3C-SiC (F-43m) with Bi on 6.25% of the Si sites (3.0×10²¹ cm⁻³), periodic array of neutral dopants, at the undoped r2SCAN lattice, no spin-orbit coupling / HSE06 on r2SCAN geometries (remark: this method missed its lab check) / calculated ΔE$_{g}$ (undoped host, same electron density, jellium background) -0.108 eV / Drude effective mass of the pure host with as many conduction electrons on a homogeneous positive background 0.392 m_0 / unscreened ħω_p (undoped host, same electron count, jellium background) 3.26 eV
Ga-substituted SiGe (F-43m, Si-site dopant fraction 6.25%, dopant concentration 1.5×10²¹ cm⁻³), non-SOC calculation, ordered alloy host at its undoped r2SCAN lattice constants, periodic neutral impurity array / LAK on r2SCAN geometries (remark: the same calculation in HSE06 missed its lab check) / calculated band gap change of the undoped host at the same hole concentration in a jellium background 0.030 eV / hole effective mass from the plasma frequency (undoped host in jellium, same p) 0.365 m_0 / unscreened plasma frequency ħω_p (undoped host, same hole density, compensating jellium) 2.35 eV
GaN (hexagonal, P63mc) with 2.78% Ge occupancy on the Ga site (1.2×10²¹ cm⁻³), non-SOC calculation, ordered array of neutral impurities, host at its undoped r2SCAN lattice constants / HSE06 on r2SCAN geometries (remark: this method missed its lab check) / calculated ΔE$_{g}$ (undoped host, same electron density, jellium background) -0.132 eV / blue shift of the absorption edge of the undoped host at the same electron concentration in jellium 1.437 eV / Drude effective mass of the pure host with as many conduction electrons on a homogeneous positive background 0.436 m_0 / unscreened ħω_p (undoped host, same electron count, jellium background) 1.96 eV
InGaZnO4 (R3m) with Si on 11.1% of the In sites (1.4×10²¹ cm⁻³), crystal with Ga and Zn in separate layers, periodic array of neutral dopants, at the undoped r2SCAN lattice, no spin-orbit coupling / HSE06 on r2SCAN geometries (remark: this method missed its lab check) / calculated ΔE$_{g}$ (undoped host, same electron density, jellium background) -0.130 eV / blue shift of the absorption edge of the undoped host at the same electron concentration in jellium 1.257 eV / Drude effective mass of the pure host with as many conduction electrons on a homogeneous positive background 0.443 m_0 / unscreened ħω_p (undoped host, same electron count, jellium background) 2.06 eV
2H-WS2 (P63/mmc) with N on 2.08% of the S sites (7.7×10²⁰ cm⁻³), bulk layered crystal, periodic array of neutral dopants, at the undoped r2SCAN+rVV10 lattice, no spin-orbit coupling / r2SCAN on r2SCAN+rVV10 geometries (remark: the same calculation in HSE06 missed its lab check) / calculated band gap change of the undoped host at the same hole concentration in a jellium background 0.009 eV / hole effective mass from the plasma frequency (undoped host in jellium, same p) 0.794 m_0 / unscreened plasma frequency ħω_p (undoped host, same hole density, compensating jellium) 1.15 eV
Ge (Fd-3m) substitutionally doped with 1.4×10²¹ cm⁻³ Te (3.12 at.%), periodic dopants in charge state q = 0, undoped lattice parameters from r2SCAN, w/o SOC, CB edge taken as E$_{c}$(L) / LAK on r2SCAN geometries (remark: the same calculation in HSE06 missed its lab check) / calculated ΔE$_{g}$ (undoped host, same electron density, jellium background) -0.024 eV
Bi-substituted 3C-SiC (F-43m) at a doping level of 1.5×10²¹ atoms/cm³ (3.12% of Si lattice positions), non-SOC calculation, ordered array of neutral impurities, host at its undoped r2SCAN lattice constants / LAK on r2SCAN geometries (remark: the same calculation in HSE06 missed its lab check) / calculated ΔE$_{g}$ (undoped host, same electron density, jellium background) -0.051 eV / Drude effective mass of the pure host with as many conduction electrons on a homogeneous positive background 0.377 m_0 / unscreened ħω_p (undoped host, same electron count, jellium background) 2.35 eV
germanium-doped P6₃mc GaN with 2.08% substitution on the gallium sublattice (9.2×10²⁰ dopant atoms/cm³), non-SOC calculation, ordered array of neutral impurities, host at its undoped r2SCAN lattice constants / HSE06 on r2SCAN geometries (remark: this method missed its lab check) / calculated ΔE$_{g}$ (undoped host, same electron density, jellium background) -0.102 eV / blue shift of the absorption edge of the undoped host at the same electron concentration in jellium 1.250 eV / Drude effective mass of the pure host with as many conduction electrons on a homogeneous positive background 0.399 m_0 / unscreened ħω_p (undoped host, same electron count, jellium background) 1.78 eV